CuO$_{6}$Ta$_{2}$(100) surface in Imm2 (thickness t = 5.7 Å) was studied in DFT-r2SCAN, where its surface energy equals 0.85 J/m².

Within DFT-r2SCAN, the (010) surface of MnRh6Al5 in Cmmm (6.3 Å film) is found to have a surface energy of 2.19 J/m².

Within DFT-PBEsol, CoPt(110) surface in P4/nmm (thickness t = 7.6 Å) is found to have a surface energy of 2.45 J/m².

Within HISS, PbS$_{2}$SeSn$_{2}$(110) surface in Cmc2$_{1}$ (thickness t = 5.7 Å) (remark: doubtful: it includes the strain energy of another functional's geometry) is found to have a surface energy of 0.03 J/m².

The (010) surface of CdZn2Se3 in Cc (6.1 Å film) was studied in r2SCAN+D4, where its surface energy equals 0.52 J/m².

Bi$_{2}$CaO$_{4}$(010) surface in Fdd2 (thickness t = 11.9 Å) was studied in DFT-HSE06 (remark: doubtful: it includes the strain energy of another functional's geometry), where its surface energy equals 0.34 J/m².

Within r2SCAN+rVV10+SOC, AuC$_{2}$Li(11$\bar{2}$0) surface in P$\bar{6}$m2 (thickness t = 16.9 Å) (remark: doubtful: it includes the strain energy of another functional's geometry) is found to have a surface energy of 0.44 J/m².

BaIn$_{2}$Mg$_{2}$Sr$_{2}$(11$\bar{2}$0) surface in R$\bar{3}$m (thickness t = 13.0 Å) was studied in DFT-HSE06 (remark: doubtful: it includes the strain energy of another functional's geometry), where its surface energy equals 0.66 J/m².

AlRu$_{3}$Ta$_{2}$(101) surface in P4/mmm (thickness t = 11.8 Å) was studied in PET-MAD-S 1.6 (machine-learned potential), where its surface energy equals 3.04 J/m².

Within PET-OMAD-S (machine-learned potential), MoN$_{2}$Ta(11$\bar{2}$0) surface in P$\bar{6}$m2 (thickness t = 4.3 Å) is found to have a surface energy of 2.62 J/m².

Within WC, RuTa$_{5}$(010) surface in Cmmm (thickness t = 6.8 Å) (remark: doubtful: it includes the strain energy of another functional's geometry) is found to have a surface energy of 2.96 J/m².

Within DFT-r2SCAN, TeY$_{5}$(110) surface in P4/mmm (thickness t = 5.4 Å) is found to have a surface energy of 0.81 J/m².

The (100) surface of Na2AgPO4 in I-42m (4.8 Å film) was studied in DFT-PBEsol, where its surface energy equals 0.41 J/m².

The (110) surface of Hf3Si in I-4 (7.6 Å film) was studied in SevenNet-l3i5 (machine-learned potential), where its surface energy equals 1.59 J/m².

The (001) surface of SrCuSn2 in Cmcm (4.5 Å film) was studied in DFT-r2SCAN, where its surface energy equals 0.75 J/m².

CuRh$_{4}$(110) surface in I4/m (thickness t = 12.6 Å) was studied in rev-vdW-DF2 (remark: doubtful: it includes the strain energy of another functional's geometry), where its surface energy equals 2.81 J/m².

BiCuO$_{2}$(010) surface in C2/m (thickness t = 5.4 Å) was studied in DFT-r2SCAN, where its surface energy equals 0.52 J/m².

Li$_{2}$S$_{3}$Te(010) surface in P2$_{1}$/c (thickness t = 17.0 Å) was studied in DFT (LDA) (remark: doubtful: it includes the strain energy of another functional's geometry), where its surface energy equals 0.72 J/m².

Within PBEsol+D3(BJ), CdHg$_{2}$S$_{2}$Se(010) surface in Cmc2$_{1}$ (thickness t = 7.3 Å) (remark: doubtful: it includes the strain energy of another functional's geometry) is found to have a surface energy of 0.56 J/m².

Within DFT-PBEsol, ClErO$_{3}$Se(010) surface in Pnma (thickness t = 10.4 Å) is found to have a surface energy of 0.37 J/m².

Within WC, Hg$_{3}$S$_{2}$Se(11$\bar{2}$0) surface in P3m1 (thickness t = 4.2 Å) (remark: doubtful: it includes the strain energy of another functional's geometry) is found to have a surface energy of 0.28 J/m².

The (0001) surface of VCo2Ni in R-3m (17.9 Å film) was studied in MACE-MPA-0 (machine-learned potential), where its surface energy equals 2.57 J/m².

AuCu$_{2}$Rh(110) surface in P4/mmm (thickness t = 7.8 Å) was studied in TM (remark: doubtful: it includes the strain energy of another functional's geometry), where its surface energy equals 2.06 J/m².

GaMgZn(11$\bar{2}$0) surface in P$\bar{6}$m2 (thickness t = 6.5 Å) was studied in PET-OMat-S (machine-learned potential), where its surface energy equals 0.67 J/m².